Computed values

Within DFT-PBE, monoclinic ordered MoSe₀.₇₅Te₁.₂₅ (space group Pm, #6) is found to have an electronic DOS in a window of about ±0.4 eV centered on the Fermi energy of 0.341 states/eV per atom.
Within rev-vdW-DF2, monoclinic ZnC₂S₄ (space group P2₁/c, #14) (-1.5% [001] uniaxial strain) is found to have an electronic DOS in a window of about ±0.4 eV centered on the Fermi energy of 0.268 states/eV per atom, an E(ε) − E(0) of 0.459 meV/atom and a tension-positive uniaxial stress of -0.395 GPa.